Computed values

YScN2 (space group C2/m), -1.5% uniaxial strain along [010] / r2SCAN meta-GGA / volume 13 A^3/atom
Al$_4$SbAs$_3$ (space group Amm2) / r2SCAN+D4 / ΔE$_f$ -0.5 eV per atom
Sr2ScNbO6 (space group I4/m), on the lattice of Sr2FeNbO6 / GW (G0W0 from r2SCAN) / calculated energy gap 5.0 eV
Ga$_3$Pd$_4$MgCa$_2$ (space group P$\bar{4}$m2) / r2SCAN meta-GGA / volume 19 A^3/atom
TiBaAs$_2$O$_8$ (space group P$\bar{3}$) / r2SCAN+rVV10 (remark: doubtful) / hole effective mass m$_h$* harmonically averaged over directions 1.877 m₀
ZnRh$_4$Sc$_3$ (space group R$\bar{3}$m) / WC / density of electronic states g(E) within roughly 0.2 eV on either side of the Fermi level 0.300 states/eV per atom
Zr$_2$S$_3$ (space group C2/m), ε = -2.25% along [100], all other strain components zero / AM05 / density of electronic states g(E) within roughly 0.2 eV on either side of the Fermi level 0.464 states/eV per atom
Bi$_2$SnCd (space group P4/mmm) / rVV10 / density of electronic states g(E) within roughly 0.2 eV on either side of the Fermi level 0.601 states/eV per atom / average v$_F$ 8.009 10⁵ m/s